Simulation summary

Crystal	Space group	Case	Theory	Remark	Result	lab value
CaMg$_{3}$	Fm$\bar{3}$m, #225	-	PET-OMAD-S (machine-learned potential)	-	Voigt–Reuss–Hill shear modulus 15.52 GPa; E$_{Hill}$ 39.75 GPa; C11 37.67 GPa; C12 26.41 GPa; C44 29.72 GPa; ν (Hill average) 0.280	-
Ta$_{2}$CSi	Pmc2$_{1}$, #26	-	HSE06	-	calculated E$_{g}$ 0.00 eV	-
Si$_{3}$C	P$\bar{3}$m1, #164	-	r2SCAN	-	atomic volume 14.7 Å^3/atom	-
Ge3C	Imm2	-	r2SCAN	-	atomic volume 17.0 Å^3/atom	-
CH$_{4}$	I$\bar{4}$3m, #217	-	HSE06+D3	-	calculated minimum direct band gap 9.450 eV	-
GaIn$_{3}$Sc$_{3}$N$_{7}$	R3m, #160	-	HSE03	-	calculated minimum direct band gap 1.832 eV	-
ZnSr$_{2}$Ba$_{2}$	P4/mmm, #123	-	r2SCAN	-	atomic volume 53.6 Å^3/atom	-
GaAgPH	P3m1, #156	on the lattice of KGaPH	r2SCAN	without LO-TO splitting	highest-frequency Γ mode without LO–TO splitting 1565 cm-1	-
InPt$_{2}$Ti	P4/mmm, #123	-	HSE06	-	atomic volume 16.7 Å^3/atom	-
HfZrRu2Bi2	P-4m2	-	r2SCAN	-	atomic volume 22.0 Å^3/atom	-
Sc$_{2}$CuAgS$_{4}$	I$\bar{4}$2m, #121	-	PET-OMAD-S (machine-learned potential)	-	C44 13.76 GPa; highest phonon frequency at q = 0 for the cell used in the calculation 348.4 cm-1; ν (Hill average) 0.418; speed of sound (longitudinal, polycrystalline) 4.813 km s⁻¹; transverse acoustic velocity v$_{T}$ in polycrystalline form 1.809 km s⁻¹; Debye temperature from elastic constants 219.6 K	-
PdSiS$_{3}$	C2/m, #12	-2.25% uniaxial strain along [010]	Hartree-Fock	-	calculated E$_{g}$ 9.48 eV	-
Sn$_{5}$GeSi$_{3}$C	Cm, #8	-	PET-OMat-S (machine-learned potential)	without LO-TO splitting	highest-frequency Γ mode without LO–TO splitting 522 cm-1	-
L12 NiPt$_{3}$	Pm$\bar{3}$m, #221	-	HISS	doubtful	atomic volume 14.3 Å^3/atom	-
K2CuBi	Cmcm	-	HSE06	-	transverse acoustic velocity v$_{T}$ in polycrystalline form 1.386 km s⁻¹; Debye temperature from elastic constants 141.1 K	-
Sn$_{2}$HgMgP$_{4}$	I$\bar{4}$, #82	-0.8% uniaxial strain along [001]	r2SCAN	-	atomic volume 25.2 Å^3/atom	-
TaMo3	P2/m	-	optB88-vdW	-	enthalpy of formation -0.09 eV/atom	-
Al$_{3}$Cu$_{3}$Ni$_{2}$	P$\bar{6}$2m, #189	-	PBEsol	-	atomic volume 12.2 Å^3/atom	-
CoAgP	F$\bar{4}$3m, #216	-	HSE12s	-	calculated E$_{g}$ 0.00 eV	-
CoMo$_{3}$	Cmmm, #65	-	PBEsol	-	bulk modulus K 277 GPa	-
rutile-type RuO$_{2}$	-	+3% biaxial strain in the (110) plane, other dimensions held	r²SCAN+SOC	-	calculated E$_{g}$ 0.00 eV	unstrained RuO2 (rutile, P42/mnm): band gap = 0 eV (metallic, no gap)
Hg3S2Se	C2/c	-	r2SCAN	-	enthalpy of formation -0.23 eV/atom	-
Ca5Sb2OTe	P4/mmm	-	r²SCAN+rVV10	-	reciprocal of the direction-averaged inverse hole effective mass 0.248 m0	-
SnLa$_{2}$CaN	P4/mmm, #123	-	PBEsol	-	C33 118.1 GPa; C44 51.17 GPa; ν (Hill average) 0.232; speed of sound (longitudinal, polycrystalline) 4.725 km s⁻¹; transverse acoustic velocity v$_{T}$ in polycrystalline form 2.793 km s⁻¹; Debye temperature from elastic constants 316.1 K	-
RhInNa$_{2}$Cl$_{6}$	R3, #146	-	r²SCAN+D3(BJ)	-	atomic volume 24.4 Å^3/atom	-
Ir$_{3}$CoSb$_{4}$TeSe$_{3}$	R3, #146	-	PET-OMat-S (machine-learned potential)	-	Debye temperature from elastic constants 311.4 K	-
SrMg2TeO6	R-3	-	HSE06	-	C33 275.6 GPa; C44 64.26 GPa; ν (Hill average) 0.262; speed of sound (longitudinal, polycrystalline) 7.026 km s⁻¹; transverse acoustic velocity v$_{T}$ in polycrystalline form 3.991 km s⁻¹; Debye temperature from elastic constants 567.4 K	-
ZnInF$_{3}$	Pm$\bar{3}$m, #221	-	PET-MAD-S 1.6 (machine-learned potential)	-	atomic volume 14.0 Å^3/atom	-
Bi$_{4}$MgO$_{8}$	P$\bar{1}$, #2	+1% biaxial strain in the (001) plane	HISS	-	calculated E$_{g}$ 2.62 eV	-
GaScAg$_{2}$Se$_{4}$	I$\bar{4}$, #82	-	r2SCAN	doubtful	CBM effective mass 0.86 m0	-
GaBa$_{2}$	I4/mmm, #139	-	PET-MAD-S 1.6 (machine-learned potential)	-	enthalpy of formation -0.34 eV/atom	-
KGeSb	P3m1, #156	-	MS2	-	atomic volume 31.6 Å^3/atom	-